Calculated properties

Within DFT-HSE06, the nitrogen-zinc pair (N_{O}–Zn_{Ga}) in indium gallium zinc oxide (InGaZnO4) (P2/m, No. 10) (Ga and Zn ordered in rows, charge +3, spin 1/2, on the O site with 1 Ga and 3 In at a mean 2.15 Å, about C1 symmetry, nucleus: In with 6 O at 2.12 to 2.32 Å, 3.07 Å from the atom with the most spin) is found to have an e²Qq/h of ¹¹⁵In of 185 MHz, a quadrupole asymmetry parameter of 0.53, an integrated spin magnetization in the atom's Voronoi volume of 0.003 electrons, an integrated s spin density inside the atomic PAW sphere of 0.002 electrons, an integrated p spin density inside the atomic PAW sphere of 0.001 electrons and an integrated d spin density inside the atomic PAW sphere of 0.001 electrons.